{"formula": "monoclinic HfO₂", "sg": "P2₁/c", "case": "Ba_Hf–V_O pair, charge -2, on the O site with 3 Hf at 2.04 to 2.14 Å, atom: Ba with 8 O at 2.39 to 3.37 Å, part of the defect", "xc": "PBEsol ΔSCF on r2SCAN geometries", "remark": "such values missed their lab check, which had only other elements", "Ba 3d core-level binding energy shift relative to substitutional Ba on the Hf site in charge state -2 [eV]": 0.06}